α-cristobalite SiO2(101) with 4.9 single silanols per nm², band of the antisymmetric deformation of CH3 bonded to C (mixed with the scissor of CH2 bonded to C and N; 4 modes per cell) at the reacting site after the step O-H* + SiMe3(NEt2) → O-SiMe2(NEt2)* + CH4, 1.6 nm² cell
functional: rev-vdW-DF2
remark: not checked against measurements; the product may have lower forms
IIR per cell (E ⊥ surface): 5.4 km/mol